Formula, Space group, Theory, Remark, Result
Pb2Hg2SeTe3, R-3m, r2SCAN, doubtful, density of states within about 0.2 eV of the Fermi level 0.222 states/eV per atom
CoZr5, P4/mmm, r2SCAN, without LO-TO splitting, highest zone-center phonon 206 cm-1
AsGa4NP2, Pm, GFN1-xTB (tight binding), -, volume 20.3 Å³/atom
ordered Mg0.75Zn0.25Te, P-43m, PBEsol, without LO-TO splitting, highest zone-center phonon 272 cm-1
Mg4O5S3, R3, r2SCAN, -, static dielectric constant 18.2
Cd2Mg2SSe3, Imm2, PBEsol, doubtful: the gap is so narrow that the bands may be inverted, hole mass (harmonic mean over directions) 0.395 m_e
BaCu2Sn2, C2/m, PET-MAD-S 1.6 (machine-learned potential), -, shear modulus (Hill average) 27.30 GPa; Young's modulus (Hill average) 67.42 GPa; Poisson's ratio (Hill average) 0.235; longitudinal speed of sound in a polycrystal 3.410 km/s; transverse speed of sound in a polycrystal 2.008 km/s; elastic Debye temperature 227.8 K
Pb3SSeTe, C2/m, HSE06, -, formation energy -0.52 eV/atom
AsBa4BiCd2Sb2, Pm, PET-MAD-S 1.6 (machine-learned potential), -, shear modulus (Hill average) 12.02 GPa; Young's modulus (Hill average) 31.76 GPa; Poisson's ratio (Hill average) 0.321; longitudinal speed of sound in a polycrystal 2.786 km/s; transverse speed of sound in a polycrystal 1.431 km/s; elastic Debye temperature 143.4 K
Cu2MnS2Se2Ti, Fmm2, r2SCAN, not the ground state, formation energy -0.86 eV/atom
Cd2Pb2S3Te, R3m, HISS, -, computed band gap 1.27 eV
MgAgSb, F-43m, r²SCAN+SOC, -, formation energy -0.27 eV/atom